DFT results

Compound	Symmetry	System	Method	Distance from the Be atom to its nearest neighbour, N (charge +1) [Å]	Displacement of the Be atom from the lattice site (charge +1) [Å]	Distance from the Be atom to its nearest neighbour, N (charge -1) [Å]	Displacement of the Be atom from the lattice site (charge -1) [Å]
Al₃N₄Y	Cm	beryllium on the yttrium site, an ordered alloy	DD-RSH-CAM	1.75	0.36	1.78	0.08